Computed values

At the GGA-PBEsol level, AlAg8 (I4/mmm) (biaxially strained by -3% in the (110) plane) (remark: doubtful) shows an energy difference ΔE with respect to the unstrained lattice of 10.11 meV/atom. According to bond-order (force field), ZnTe (P6422) (-0.8% strain applied along the [1-100] axis) (remark: doubtful: it relaxed to a cell whose proportions differ from the given one's by over 8%) has an energy difference ΔE with respect to the unstrained lattice of 0.265 meV/atom and a uniaxial stress (tension positive) of -0.429 GPa. According to SCC-DFTB (tight binding), hexagonal diamond Si (P63/mmc) (+2% biaxial strain parallel to (11-20), zero out-of-plane strain) has an energy difference ΔE with respect to the unstrained lattice of 11.97 meV/atom and an average in-plane stress (σxx + σyy)/2 (tensile > 0) of 4.530 GPa. At the r²SCAN level, Cu2HgSiSe4 (I-42m) (-4.5% biaxial strain in the (001) plane, other dimensions held) shows an energy difference ΔE with respect to the unstrained lattice of 47.43 meV/atom and an average in-plane stress (σxx + σyy)/2 (tensile > 0) of -8.352 GPa.